{"compound": "GeInNa", "space_group": "#216", "system": "Hg_Na defect, sublattice concentration 1/8", "method": "r2SCAN-L", "remark": "doubtful: it includes the strain energy of another functional's geometry", "substitutional energy [eV]": 1.6}
{"compound": "Cs2Ca2H2Cl3F", "space_group": "Fmmm", "method": "r²SCAN", "θD from the mean sound velocity [K]": 274.8}
{"compound": "Ga3VZn3", "space_group": "#166", "system": "neutral native vanadium interstitial, 28 atoms per supercell", "method": "r²SCAN", "electronic DOS in a window of about ±0.4 eV centered on the Fermi energy [states/eV per atom]": 0.348}
{"compound": "CuRh5", "space_group": "#12", "system": "(010)-oriented surface, film thickness 5.6 Å", "method": "r2SCAN+D3(BJ)-ATM", "E_surf [J m⁻²]": 2.7}
{"compound": "UNi4Zn", "space_group": "F-43m", "method": "HSE", "electronic DOS in a window of about ±0.4 eV centered on the Fermi energy [states/eV per atom]": 0.668}
{"compound": "Al4NiRh2Ru", "space_group": "#99", "method": "r2SCAN+rVV10", "formation energy per atom [eV atom⁻¹]": -0.9}
{"compound": "CrFeNbTa", "space_group": "#99", "method": "r²SCAN", "volume per atom [Å^3/atom]": 15}
{"compound": "AsF5ORb2", "space_group": "#107", "method": "GGA-PBEsol", "remark": "doubtful", "hole effective mass mh* harmonically averaged over directions [mₑ]": 3.850}
{"compound": "AsIn5NP3", "space_group": "#8", "system": "(010)-oriented surface, film thickness 4.0 Å", "method": "LDA", "IP [eV]": 5.6}
{"compound": "NbO4Ti", "system": "(110)-oriented slab, thickness ≈ 7 Å, indexed as {100} in the underlying tetragonal cell", "method": "LDA", "WF [eV]": 4.8}
{"compound": "BCr5Si3", "space_group": "#193", "system": "Ge_Si defect, sublattice concentration 1/12", "method": "mBEEF", "remark": "doubtful: it includes the strain energy of another functional's geometry", "substitutional energy [eV]": 0.5}
{"compound": "AsBGa2N2", "space_group": "#44", "method": "MVS", "calculated band gap [eV]": 1.2}
{"compound": "H8Mn4O19P4S", "space_group": "#1", "method": "GGA-PBEsol", "remark": "not the ground state", "maximum atom-resolved spin moment [μ_B]": 3.347}
{"compound": "Al4CoFeIr4Ni2Zr4", "space_group": "#121", "method": "r²SCAN", "electronic DOS in a window of about ±0.4 eV centered on the Fermi energy [states/eV per atom]": 0.450, "spin polarization near EF [%]": 21.20, "maximum atom-resolved spin moment [μ_B]": 1.419}
{"compound": "FePPd", "space_group": "#129", "system": "(100)-oriented surface, film thickness 7.2 Å", "method": "r2SCAN+rVV10", "net magnetic moment μ [μB/atom]": 0.8}
{"compound": "LiO6ScSi2 clinopyroxene", "space_group": "#15", "system": "N_O defect (4-fold site), sublattice concentration 1/24", "method": "r2SCAN+D3(BJ)-ATM", "total magnetic moment per cell [μ_B]": 1, "maximum atom-resolved spin moment [μ_B]": 0.596}